DFT results

According to ωB97X-D3(BJ), the transition state for conversion of Ta(OH)₃Br₂ and H₂O into Ta(OH)₄Br and HBr by homogeneous vapor-phase protonolysis (reaction step 2 of 2 on the singlet potential energy surface) has a H–Br separation for the bond created by the reaction of 1.62 Å and a H-Br MBO (bond formed on reaction) of 0.68.